Relaxed structures from a DFT study of interstitial H at the Sb core of the 30° Shockley partial in GaSb (F-43m)

They can include metastable forms and reference structures, such as a clean host or a free molecule. Learned potentials proposed many of the starting structures, and made any amorphous part.

The defect in the dipole's cell (Ga288HSb288), relaxed in r2SCAN:
577
Lattice="23.1983 -21.2788 1.0439 21.9976 21.2788 -0.9209 0 0 17.3492" pbc="T T T"
Sb 13.519 10.181 -0.39
Ga 16.043 11.054 -0.251
Ga 31.081 11.089 -0.318
Sb 18.602 6.635 -0.201
Sb 26.132 6.63 -0.167
Ga 21.112 7.511 -0.166
Ga 28.627 7.515 -0.225
Sb 21.088 10.169 -0.18
Sb 28.597 10.169 -0.231
Ga 23.595 11.051 -0.175
Sb 16.07 13.719 -0.22
Ga 26.104 14.599 -0.172
Ga 18.663 3.978 -0.128
Ga 26.203 3.976 -0.108
Sb 23.602 13.71 -0.137
Ga 18.592 14.595 -0.146
Sb 18.658 17.254 -0.055
Sb 26.146 17.256 -0.089
Ga 16.352 0.441 0.042
Ga 21.179 18.152 -0.027
Sb 13.883 -0.474 0.116
Ga 23.831 0.434 0.051
Ga 14.011 -3.123 0.289
Ga 29.067 -3.096 0.264
Sb 31.694 -7.505 0.433
Sb 34.227 -3.879 0.433
Ga 11.574 -6.687 0.468
Ga 34.211 -6.566 0.534
Sb 11.547 -4.048 0.453
Sb 9.076 -7.555 0.633
Ga 6.649 -3.128 0.761
H 9.974 -0.607 0.753
Ga 36.772 -3.039 0.929
Sb 6.792 -0.455 0.932
Ga 4.326 0.462 1.02
Sb 44.576 -0.46 1.197
Ga 42.106 0.448 1.258
Sb 4.587 3.115 1.304
Sb 36.933 -0.394 1.412
Ga 7.141 3.981 1.374
Sb 7.19 6.645 1.482
Ga 37.318 4.055 1.624
Sb 37.358 6.693 1.66
Ga 9.726 7.495 1.687
Sb 12.347 3.05 1.837
Sb 34.833 3.22 1.826
Ga 32.363 7.575 1.796
Sb 32.341 10.215 1.821
Ga 12.258 11.096 1.752
Ga 14.857 3.972 1.947
Sb 14.809 6.634 1.862
Sb 29.889 6.642 1.934
Sb 17.311 10.176 1.931
Ga 27.34 11.039 1.948
Ga 29.949 3.985 2.003
Sb 22.372 6.625 2.011
Ga 17.326 7.515 1.953
Ga 24.873 7.505 2.003
Sb 24.842 10.159 1.99
Ga 19.827 11.054 1.986
Sb 19.844 13.714 2.025
Sb 27.329 13.689 1.984
Ga 22.356 14.6 2.041
Sb 32.52 -0.437 2.128
Sb 19.937 3.091 2.063
Sb 27.465 3.091 2.063
Ga 22.44 3.969 2.075
Sb 22.412 17.259 2.132
Ga 24.923 18.158 2.105
Sb 25.133 -0.453 2.209
Ga 20.07 0.438 2.225
Ga 27.624 0.436 2.166
Sb 17.576 -0.447 2.255
Ga 12.701 0.444 2.295
Sb 20.263 -18.166 2.385
Ga 22.768 -17.267 2.351
Sb 22.838 -14.611 2.434
Ga 25.349 -13.725 2.446
Ga 22.833 -6.641 2.439
Sb 22.772 -3.986 2.366
Ga 17.739 -3.099 2.384
Ga 25.274 -3.107 2.373
Sb 10.312 -0.655 2.432
Ga 17.852 -13.706 2.495
Sb 17.856 -11.056 2.518
Sb 25.373 -11.067 2.475
Ga 20.355 -10.176 2.473
Ga 27.89 -10.19 2.522
Sb 20.332 -7.522 2.452
Sb 27.881 -7.53 2.493
Ga 15.306 -6.65 2.524
Sb 15.256 -3.997 2.463
Sb 30.354 -3.981 2.475
Ga 32.863 -3.054 2.529
Ga 12.84 -10.179 2.639
Sb 12.811 -7.528 2.647
Ga 30.396 -6.642 2.575
Sb 32.945 -11.101 2.685
Sb 35.477 -7.502 2.739
Ga 10.327 -3.279 2.687
Ga 34.807 0.707 2.662
Ga 7.823 -6.715 2.831
Sb 7.829 -4.077 2.903
Ga 38.009 -6.655 2.981
Sb 38.064 -3.993 3.072
Ga 40.612 -3.129 3.166
Sb 3.094 -0.451 3.193
Ga 8.02 0.475 3.154
Ga 0.608 0.452 3.273
Sb 40.88 -0.474 3.408
Ga 38.415 0.391 3.514
Sb 8.409 3.092 3.566
Sb 38.541 3.082 3.735
Ga 36.11 7.576 3.838
Ga 10.99 3.882 3.935
Sb 10.991 6.574 3.897
Ga 33.628 4.176 3.985
Sb 33.591 6.784 3.977
Ga 13.512 7.498 4.005
Sb 13.516 10.179 3.95
Ga 31.095 11.057 4.021
Sb 18.597 6.63 4.139
Ga 28.635 7.519 4.11
Sb 28.599 10.17 4.107
Ga 16.038 11.059 4.088
Sb 16.06 13.727 4.121
Sb 16.148 3.086 4.158
Sb 31.211 3.094 4.155
Ga 18.661 3.972 4.212
Ga 26.204 3.97 4.227
Sb 26.141 6.626 4.167
Ga 21.108 7.508 4.173
Sb 21.086 10.166 4.156
Ga 23.592 11.049 4.163
Sb 23.601 13.708 4.201
Ga 18.585 14.597 4.197
Ga 26.105 14.595 4.171
Ga 31.279 0.412 4.306
Sb 23.712 3.087 4.252
Sb 18.643 17.257 4.296
Sb 26.148 17.254 4.254
Ga 21.164 18.154 4.314
Sb 28.811 -0.455 4.387
Sb 21.38 -0.449 4.381
Ga 16.31 0.44 4.426
Ga 23.87 0.434 4.364
Sb 24.007 -18.162 4.512
Ga 26.532 -17.268 4.524
Sb 19.013 -3.988 4.549
Ga 21.505 -3.102 4.522
Sb 13.816 -0.471 4.548
Ga 19.022 -17.272 4.571
Sb 19.088 -14.615 4.645
Sb 26.603 -14.609 4.616
Ga 21.588 -13.725 4.609
Sb 21.605 -11.068 4.638
Ga 24.112 -10.184 4.639
Sb 24.094 -7.528 4.616
Ga 26.605 -6.653 4.646
Ga 19.073 -6.642 4.618
Sb 26.548 -3.996 4.564
Ga 14.009 -3.124 4.64
Ga 29.053 -3.1 4.606
Ga 29.129 -13.73 4.684
Sb 29.161 -11.064 4.706
Ga 16.604 -10.177 4.694
Sb 16.579 -7.528 4.677
Sb 14.112 -11.066 4.775
Ga 31.686 -10.182 4.826
Sb 31.699 -7.504 4.769
Sb 34.245 -3.881 4.767
Ga 11.562 -6.675 4.852
Ga 34.219 -6.567 4.868
Sb 11.537 -4.021 4.892
Sb 9.076 -7.576 4.98
Ga 6.657 -3.144 5.118
Ga 36.813 -3.082 5.245
Ga 34.892 0.703 5.175
Sb 6.835 -0.476 5.31
Ga 4.362 0.457 5.374
Sb 44.526 -0.456 5.545
Ga 42.043 0.447 5.632
Sb 4.587 3.115 5.646
Sb 37.171 -0.464 5.695
Ga 7.13 3.994 5.727
Sb 7.187 6.654 5.822
Ga 37.343 4.062 5.911
Sb 37.366 6.698 5.98
Ga 9.724 7.498 6.029
Sb 34.873 3.2 6.075
Ga 12.255 11.097 6.091
Sb 12.315 3.018 6.192
Sb 14.796 6.614 6.204
Ga 32.356 7.577 6.183
Sb 32.342 10.211 6.185
Ga 14.842 3.945 6.292
Ga 29.94 3.986 6.303
Sb 22.377 6.626 6.346
Sb 29.882 6.64 6.274
Ga 17.316 7.503 6.291
Ga 24.878 7.504 6.335
Sb 17.306 10.166 6.266
Sb 24.842 10.158 6.327
Ga 19.823 11.044 6.322
Ga 27.341 11.036 6.288
Sb 27.328 13.686 6.328
Sb 32.743 -0.379 6.411
Sb 19.949 3.091 6.398
Sb 27.458 3.089 6.403
Ga 22.448 3.971 6.411
Sb 19.842 13.704 6.359
Ga 22.352 14.593 6.377
Ga 24.913 18.155 6.442
Ga 20.129 0.441 6.535
Ga 27.577 0.434 6.543
Sb 22.407 17.252 6.464
Sb 17.653 -0.457 6.557
Sb 25.101 -0.458 6.565
Sb 20.251 -18.165 6.727
Ga 22.761 -17.267 6.692
Sb 22.77 -3.989 6.704
Ga 17.76 -3.11 6.714
Ga 25.271 -3.11 6.71
Sb 22.833 -14.609 6.772
Ga 17.858 -13.705 6.824
Ga 25.346 -13.721 6.784
Sb 25.374 -11.062 6.812
Ga 20.357 -10.176 6.809
Sb 20.331 -7.523 6.789
Sb 27.89 -7.519 6.831
Ga 22.832 -6.643 6.777
Sb 15.28 -4.013 6.794
Sb 30.377 -3.958 6.807
Ga 12.555 0.407 6.758
Sb 17.859 -11.057 6.853
Ga 27.892 -10.182 6.864
Ga 15.326 -6.666 6.855
Ga 30.409 -6.625 6.909
Ga 32.891 -3.015 6.851
Sb 32.944 -11.1 7.024
Ga 12.857 -10.234 6.962
Sb 12.849 -7.6 6.96
Sb 35.471 -7.501 7.081
Ga 10.309 -3.251 7.146
Ga 7.824 -6.721 7.173
Ga 38 -6.651 7.331
Sb 7.819 -4.082 7.269
Sb 38.043 -3.987 7.438
Ga 40.585 -3.115 7.514
Sb 3.071 -0.452 7.509
Ga 0.606 0.458 7.581
Ga 7.943 0.468 7.554
Sb 10.299 -0.672 7.805
Sb 40.761 -0.45 7.79
Ga 38.274 0.487 7.942
Sb 8.391 3.086 7.91
Sb 38.508 3.146 8.084
Sb 10.985 6.576 8.239
Ga 36.118 7.546 8.176
Ga 10.978 3.887 8.282
Ga 33.642 4.008 8.298
Sb 33.628 6.663 8.304
Ga 13.508 7.497 8.343
Sb 13.515 10.177 8.286
Sb 28.595 10.159 8.446
Ga 16.039 11.05 8.424
Ga 31.079 11.071 8.361
Sb 16.169 3.083 8.493
Sb 31.175 3.119 8.483
Ga 18.672 3.98 8.545
Sb 18.604 6.635 8.474
Sb 26.132 6.626 8.507
Ga 21.114 7.511 8.508
Ga 28.627 7.507 8.451
Sb 21.086 10.167 8.495
Ga 23.592 11.048 8.5
Sb 16.066 13.716 8.454
Sb 23.594 13.705 8.54
Ga 18.587 14.593 8.527
Ga 26.095 14.592 8.511
Ga 31.402 0.476 8.554
Sb 23.713 3.086 8.592
Ga 26.204 3.973 8.566
Sb 26.124 17.248 8.595
Sb 18.649 17.252 8.618
Ga 21.168 18.152 8.645
Sb 21.367 -0.452 8.731
Sb 28.909 -0.447 8.687
Ga 16.454 0.443 8.725
Ga 23.847 0.432 8.717
Sb 24.007 -18.159 8.848
Sb 14.009 -0.487 8.817
Ga 19.016 -17.266 8.914
Ga 26.53 -17.263 8.864
Ga 21.583 -13.722 8.948
Sb 19.017 -3.994 8.889
Sb 26.555 -3.987 8.9
Ga 21.506 -3.105 8.861
Ga 29.065 -3.097 8.938
Sb 19.081 -14.608 8.985
Sb 26.601 -14.605 8.952
Ga 29.129 -13.735 9.031
Sb 21.605 -11.064 8.976
Sb 29.16 -11.068 9.047
Ga 16.602 -10.192 9.033
Ga 24.112 -10.181 8.977
Sb 16.58 -7.541 9.018
Sb 24.098 -7.523 8.954
Ga 19.073 -6.648 8.958
Ga 26.61 -6.645 8.983
Ga 14.037 -3.151 8.972
Sb 14.111 -11.092 9.12
Sb 31.693 -7.503 9.109
Sb 34.227 -3.877 9.107
Ga 31.683 -10.182 9.165
Ga 11.614 -6.826 9.167
Ga 34.211 -6.563 9.209
Sb 11.625 -4.214 9.185
Sb 9.081 -7.577 9.319
Ga 6.615 -3.123 9.46
Ga 36.773 -3.036 9.603
Sb 6.654 -0.451 9.658
Ga 4.215 0.476 9.734
Sb 44.557 -0.459 9.857
Ga 42.092 0.45 9.924
Sb 4.568 3.119 9.992
Sb 36.937 -0.391 10.085
Ga 7.133 3.971 10.085
Sb 7.184 6.638 10.169
Ga 37.319 4.055 10.3
Sb 37.357 6.693 10.338
Ga 9.72 7.495 10.372
Ga 12.255 11.096 10.427
Sb 12.362 3.034 10.511
Sb 34.833 3.219 10.502
Sb 14.811 6.63 10.536
Ga 32.362 7.564 10.472
Sb 32.346 10.201 10.498
Ga 14.867 3.968 10.623
Sb 29.888 6.635 10.61
Ga 17.328 7.514 10.628
Sb 17.31 10.175 10.606
Ga 27.343 11.043 10.623
Sb 19.949 3.093 10.736
Sb 27.463 3.088 10.739
Ga 22.447 3.974 10.747
Ga 29.948 3.98 10.679
Sb 22.377 6.628 10.685
Ga 24.878 7.508 10.676
Sb 24.845 10.162 10.665
Ga 19.825 11.052 10.661
Sb 19.837 13.711 10.7
Sb 27.337 13.693 10.659
Ga 22.346 14.596 10.717
Sb 10.362 -0.686 10.782
Sb 32.52 -0.436 10.805
Ga 27.622 0.434 10.843
Sb 22.392 17.253 10.807
Ga 24.896 18.154 10.784
Sb 17.662 -0.455 10.922
Sb 25.131 -0.453 10.886
Ga 12.747 0.424 10.947
Ga 20.132 0.443 10.894
Ga 22.761 -17.263 11.027
Sb 22.773 -3.986 11.043
Ga 25.275 -3.106 11.048
Sb 20.257 -18.165 11.06
Sb 22.833 -14.608 11.109
Ga 25.345 -13.722 11.122
Ga 20.355 -10.176 11.149
Sb 20.332 -7.523 11.13
Ga 22.833 -6.641 11.115
Sb 15.29 -4.017 11.138
Ga 17.767 -3.11 11.054
Ga 17.852 -13.708 11.171
Sb 17.856 -11.058 11.196
Sb 25.37 -11.064 11.151
Ga 27.887 -10.189 11.203
Sb 27.879 -7.528 11.171
Ga 15.329 -6.669 11.195
Sb 30.353 -3.979 11.151
Ga 32.862 -3.053 11.204
Ga 12.865 -10.253 11.315
Sb 12.863 -7.624 11.327
Ga 30.394 -6.64 11.251
Ga 10.361 -3.288 11.319
Ga 34.81 0.707 11.338
Sb 32.942 -11.101 11.361
Sb 35.475 -7.502 11.413
Ga 7.831 -6.698 11.507
Sb 7.845 -4.057 11.579
Ga 38.007 -6.655 11.656
Sb 38.062 -3.993 11.747
Ga 40.609 -3.128 11.842
Ga 8.079 0.408 11.78
Sb 2.999 -0.456 11.88
Ga 0.539 0.459 11.952
Sb 40.881 -0.473 12.084
Ga 38.416 0.392 12.19
Sb 8.445 3.04 12.237
Sb 38.538 3.083 12.413
Ga 36.114 7.567 12.527
Ga 11.013 3.873 12.614
Sb 10.997 6.567 12.568
Sb 13.517 10.18 12.623
Ga 33.628 4.174 12.662
Sb 33.592 6.781 12.655
Ga 13.514 7.5 12.677
Ga 31.094 11.059 12.691
Sb 16.166 3.089 12.83
Sb 31.21 3.093 12.832
Sb 18.604 6.635 12.812
Sb 26.141 6.627 12.843
Ga 21.113 7.512 12.846
Ga 28.635 7.519 12.784
Sb 21.088 10.169 12.831
Sb 28.6 10.169 12.78
Ga 16.039 11.06 12.763
Ga 23.594 11.051 12.837
Sb 16.059 13.728 12.796
Ga 26.102 14.598 12.841
Sb 23.712 3.088 12.929
Ga 18.67 3.979 12.883
Ga 26.203 3.971 12.903
Sb 23.6 13.708 12.873
Ga 18.582 14.597 12.873
Sb 26.146 17.253 12.919
Ga 23.874 0.435 13.049
Ga 31.278 0.411 12.984
Sb 18.639 17.256 12.972
Ga 21.158 18.154 12.993
Sb 28.808 -0.454 13.065
Sb 21.387 -0.447 13.075
Ga 16.383 0.441 13.055
Sb 23.994 -18.159 13.189
Ga 19.019 -17.271 13.248
Ga 26.52 -17.26 13.208
Sb 19.018 -3.988 13.233
Sb 26.545 -3.994 13.241
Ga 21.509 -3.101 13.201
Sb 13.922 -0.466 13.163
Sb 19.085 -14.613 13.323
Sb 26.597 -14.603 13.293
Ga 21.585 -13.724 13.287
Sb 21.602 -11.066 13.316
Ga 24.109 -10.183 13.316
Sb 24.091 -7.526 13.294
Ga 19.076 -6.641 13.299
Ga 26.602 -6.65 13.323
Ga 14.018 -3.125 13.287
Ga 29.052 -3.1 13.283
Ga 29.128 -13.738 13.372
Sb 29.16 -11.069 13.385
Ga 16.606 -10.178 13.375
Sb 16.583 -7.529 13.363
Sb 31.698 -7.504 13.444
Sb 34.245 -3.881 13.442
Sb 14.118 -11.078 13.476
Ga 31.684 -10.183 13.503
Ga 11.594 -6.728 13.48
Ga 34.218 -6.568 13.543
Sb 11.575 -4.097 13.502
Sb 9.089 -7.576 13.646
Ga 6.642 -3.112 13.78
Ga 36.813 -3.082 13.921
Sb 6.766 -0.449 13.949
Ga 34.894 0.701 13.851
Ga 4.305 0.46 14.017
Sb 44.509 -0.456 14.24
Ga 42.03 0.447 14.319
Sb 4.585 3.109 14.315
Sb 37.175 -0.465 14.373
Ga 7.154 3.942 14.4
Sb 7.196 6.619 14.494
Ga 37.344 4.061 14.594
Sb 37.366 6.698 14.67
Ga 9.726 7.489 14.699
Sb 10.215 -0.626 14.832
Sb 34.874 3.199 14.752
Ga 12.255 11.095 14.764
Sb 12.357 3.018 14.851
Sb 14.809 6.629 14.873
Sb 29.882 6.644 14.949
Ga 32.356 7.582 14.858
Sb 17.312 10.174 14.94
Sb 32.342 10.218 14.859
Ga 14.853 3.965 14.959
Ga 29.94 3.988 14.979
Sb 22.378 6.628 15.022
Ga 17.325 7.513 14.963
Ga 24.879 7.508 15.01
Sb 24.846 10.163 15.001
Ga 19.827 11.05 14.996
Ga 27.344 11.046 14.959
Sb 19.846 13.708 15.034
Sb 27.338 13.698 14.993
Sb 32.744 -0.379 15.086
Sb 19.946 3.094 15.074
Sb 27.457 3.091 15.079
Ga 22.446 3.973 15.087
Ga 22.355 14.596 15.051
Sb 22.413 17.254 15.138
Ga 24.921 18.156 15.11
Sb 17.63 -0.448 15.247
Ga 20.112 0.443 15.224
Ga 27.575 0.436 15.224
Sb 25.097 -0.456 15.25
Ga 12.568 0.379 15.291
Sb 20.247 -18.166 15.404
Ga 22.756 -17.265 15.37
Sb 22.831 -14.609 15.449
Sb 22.767 -3.987 15.386
Ga 17.75 -3.102 15.391
Ga 25.268 -3.108 15.39
Ga 17.858 -13.703 15.504
Ga 25.343 -13.719 15.462
Sb 17.857 -11.053 15.536
Sb 25.374 -11.06 15.488
Ga 20.355 -10.174 15.489
Ga 27.892 -10.181 15.538
Sb 20.328 -7.52 15.473
Sb 27.89 -7.518 15.505
Ga 15.317 -6.651 15.532
Ga 22.829 -6.641 15.456
Sb 15.267 -3.998 15.466
Sb 30.377 -3.958 15.482
Ga 32.891 -3.016 15.526
Sb 12.836 -7.57 15.648
Ga 30.409 -6.625 15.584
Sb 32.944 -11.106 15.696
Ga 12.852 -10.209 15.652
Ga 10.315 -3.11 15.652
Sb 35.471 -7.503 15.755
Ga 7.832 -6.691 15.832
Sb 7.853 -4.052 15.906
Ga 38 -6.652 16.007
Sb 38.043 -3.987 16.114
Ga 8.173 0.396 16.147
Ga 40.586 -3.116 16.193
Sb 3.083 -0.453 16.186
Ga 0.616 0.455 16.268
Sb 40.761 -0.452 16.478
Ga 38.275 0.483 16.624
Sb 8.43 3.045 16.584
Sb 38.51 3.142 16.763
Ga 10.992 3.885 16.928
Sb 10.997 6.575 16.906
Ga 36.112 7.565 16.859
Ga 33.642 4.012 16.973
Sb 33.627 6.669 16.979
Ga 13.514 7.503 17.012
Ga 31.404 0.478 17.228
Sb 16.157 3.089 17.165
Sb 31.176 3.122 17.158
Sb 23.709 3.088 17.269
Sb 21.343 -0.449 17.421
Sb 28.912 -0.446 17.362
Sb 24.012 -18.161 17.52
Ga 26.536 -17.264 17.532
Ga 21.495 -3.102 17.54
Ga 19.017 -17.267 17.592
Sb 26.605 -14.607 17.625
Ga 21.585 -13.723 17.626
Sb 24.099 -7.523 17.629
Ga 19.062 -6.64 17.638
Sb 19.001 -3.985 17.571
Sb 26.556 -3.986 17.575
Sb 19.082 -14.609 17.662
Ga 29.135 -13.74 17.691
Sb 21.607 -11.065 17.653
Sb 29.162 -11.072 17.715
Ga 16.595 -10.179 17.712
Ga 24.113 -10.181 17.653
Sb 16.566 -7.526 17.699
Ga 26.611 -6.644 17.657
Sb 14.1 -11.066 17.81
Ga 31.685 -10.185 17.837
